DFT results

* AlIrFeHf (F$\bar{4}$3m): HSE06 calculated E$_g$ (direct) 1.53 eV, calculated E$_{gap}$ with SO coupling 1.40 eV, calculated minimum direct band gap with spin-orbit coupling 1.43 eV
* InFe$_2$O$_4$ (C2/m): HSE06 calculated E$_g$ (direct) 0.91 eV
* Y$_2$WO$_{12}$Se$_3$ (P$\bar{1}$): HSE06 calculated E$_g$ (direct) 4.82 eV, calculated E$_{gap}$ with SO coupling 4.72 eV, calculated minimum direct band gap with spin-orbit coupling 4.78 eV
* SnNiBr$_6$ (P$\bar{3}$1c): HSE06 calculated E$_g$ (direct) 2.99 eV, calculated E$_{gap}$ with SO coupling 2.87 eV
* CuAg$_2$P$_2$O$_7$ (C2/c): HSE06 calculated E$_g$ (direct) 3.33 eV
* Gd$_6$Cs$_2$N$_2$Te$_7$ (C2/m): HSE06 calculated E$_g$ (direct) 1.47 eV, calculated E$_{gap}$ with SO coupling 1.27 eV
* 6H-TcBaO$_3$: HSE06 calculated E$_g$ (direct) 2.99 eV
* Zn(NH$_3$)CO$_3$ (Pna2$_1$): HSE06 calculated E$_g$ (direct) 5.80 eV, calculated E$_{gap}$ with SO coupling 5.80 eV
* NiBiKBr$_6$ (P312): HSE06 calculated E$_g$ (direct) 3.49 eV, calculated E$_{gap}$ with SO coupling 3.29 eV
* Zn$_3$Cr$_4$P$_6$O$_{24}$ (P$\bar{1}$): HSE06 calculated E$_g$ (direct) 4.41 eV
* Tl3Bi2NpSe6 (C2/m): r²SCAN+rVV10 calculated E$_g$ (direct) 0.68 eV, calculated E$_{gap}$ with SO coupling 0.16 eV
* SnNiLaLi (F$\bar{4}$3m): r²SCAN calculated E$_g$ (direct) 0.88 eV, calculated E$_{gap}$ with SO coupling 0.52 eV
* TaPaIn$_2$O$_8$ (Cmmm): HSE06 calculated E$_g$ (direct) 4.58 eV, calculated E$_{gap}$ with SO coupling 4.46 eV, calculated minimum direct band gap with spin-orbit coupling 4.46 eV
* Au$_2$PtMgO$_4$ (P2/m): HSE06 calculated E$_g$ (direct) 1.49 eV, calculated E$_{gap}$ with SO coupling 0.75 eV, calculated minimum direct band gap with spin-orbit coupling 1.47 eV
* CrAlP (I4mm): HSE06 calculated E$_g$ (direct) 0.99 eV, calculated E$_{gap}$ with SO coupling 0.57 eV
* RuH2Cl6 (C2/c): HSE06 calculated E$_g$ (direct) 1.48 eV
* MoF4 (P42/mnm): HSE06 calculated E$_g$ (direct) 2.70 eV
* Tb5As2O10Cl (C2/m): HSE06 (remark: 4f levels left out) calculated E$_g$ (direct) 4.53 eV
* YbCa$_2$SrSb$_2$O (I4mm): HSE06 calculated E$_g$ (direct) 1.26 eV, calculated E$_{gap}$ with SO coupling 0.84 eV, calculated minimum direct band gap with spin-orbit coupling 0.88 eV
* AlAcF$_6$ (R$\bar{3}$m): HSE06 calculated E$_g$ (direct) 9.85 eV, calculated E$_{gap}$ with SO coupling 9.86 eV, calculated minimum direct band gap with spin-orbit coupling 9.86 eV
* K2C2O4 (Pbam): HSE06 calculated E$_g$ (direct) 4.43 eV, calculated E$_{gap}$ with SO coupling 4.43 eV
* ordered Ba$_3$As$_{0.5}$P$_{1.5}$ (R3): HSE06 calculated E$_g$ (direct) 1.53 eV, calculated E$_{gap}$ with SO coupling 1.42 eV
* GdBaSi$_4$N$_7$ (P6$_3$mc): r²SCAN calculated E$_g$ (direct) 3.45 eV
* MgN$_2$I$_2$ (C2/m): HSE06 calculated E$_g$ (direct) 5.06 eV, calculated E$_{gap}$ with SO coupling 4.18 eV, calculated minimum direct band gap with spin-orbit coupling 4.82 eV